Computed values

Pc Ag2ZnSiS4(010) on R-3 YI3(0001) was studied in r2SCAN+rVV10 with HSE06 band edges, where its valence band offset of Ag₂ZnSiS₄ with respect to YI₃ equals 0.138 eV and its conduction band offset of Ag₂ZnSiS₄ with respect to YI₃ equals -0.261 eV. Within r2SCAN+rVV10, Pnma PtSi(100) on 4H SiC(0001)A is found to have a shortest distance across the interface of 1.86 Å and a dipole-induced potential shift at the interface of 1.26 eV. hexagonal ScAl₃C₃ (0001) grown on rhombohedral CuAlO₂ (11-20) was studied in r2SCAN+rVV10, where its interfacial work of separation equals 1.43 J m-2, its shortest distance across the interface equals 2.05 Å and its dipole-induced potential shift at the interface equals -0.534 eV. Ag(111) on Bi2O3(−101) (bismite structure) was studied in r2SCAN+rVV10, where its interfacial distance equals 2.33 Å. Within r2SCAN+rVV10, trigonal SiTe₂ (0001) grown on oP₁₀-CrB₄ (001), lattice match 3 is found to have an interfacial work of separation of 1.39 J m-2, a shortest distance across the interface of 2.27 Å and a junction contact potential of -0.247 eV. a Zr₃Nb gate electrode on a-Al₂O₃ was studied in r2SCAN with HSE06 band edges (remark: a learned potential made the glass; doubtful), where its barrier height Φ_Bp equals 4.70 eV. Within r2SCAN+rVV10 with HSE06 band edges, cubic GaP (110) covered by tetragonal TaRu (101) (remark: this method failed a lab check: a barrier's change between two metals on one substrate) is found to have a barrier height Φ_Bn of 0.810 eV and a barrier height Φ_Bp of 1.40 eV. cubic GaP (110) grown on tetragonal CuAlS₂ (110) was studied in r2SCAN+rVV10, where its interfacial work of separation equals 1.69 J m-2, its shortest distance across the interface equals 2.21 Å and its dipole-induced potential shift at the interface equals -0.115 eV. tetragonal RuIn₃ (001) grown on cubic Rb₂PtCl₆ (100) was studied in r2SCAN+rVV10, where its interfacial work of separation equals 0.969 J m-2, its shortest distance across the interface equals 2.45 Å and its dipole-induced potential shift at the interface equals 0.646 eV. hexagonal MoC (11-20) grown on monoclinic HfZrO₄ (10-2) [ferroelectric hafnia (210)] was studied in r2SCAN+rVV10, where its shortest distance across the interface equals 1.99 Å and its dipole-induced potential shift at the interface equals 0.563 eV. 1L-PtTeS/1L-BiOI was studied in r2SCAN+rVV10 with HSE06 band edges (remark: this method failed a lab check: barrier for holes), where its valence band offset of BiOI with respect to PtTeS equals -0.385 eV. Within r2SCAN+rVV10, tetragonal Pr₂O₂Te (101) grown on trigonal AgScSe₂ (0001), lattice match 2 is found to have an interfacial work of separation of 1.63 J m-2, a shortest distance across the interface of 2.40 Å and a dipole-induced potential shift at the interface of -1.32 eV. BaSn0.75Ti0.25O3/KNbO3 on KNbO3(001) was studied in a dielectric-dependent hybrid with spin–orbit coupling (remark: this method failed a lab check: barrier for electrons), where its conduction band offset of KNbO₃ with respect to BaSn₀.₇₅Ti₀.₂₅O₃ equals -1.33 eV. foordite SnNb₂O₆ (100) grown on hexagonal InGaO₃ (0001) was studied in r2SCAN+rVV10, where its interfacial work of separation equals 1.09 J m-2, its shortest distance across the interface equals 1.84 Å and its dipole-induced potential shift at the interface equals -0.327 eV. Fm-3m Al(100) on I41/amd HfSiO4(110) was studied in r2SCAN+rVV10 with HSE06 band edges (remark: this method failed a lab check: a barrier's change between two metals on one substrate), where its barrier height Φ_Bn equals 1.80 eV and its barrier height Φ_Bp equals 5.49 eV. Within r2SCAN+rVV10, the NaCl (110)/Al₃Sc (111) interface is found to have an interfacial distance of 2.81 Å.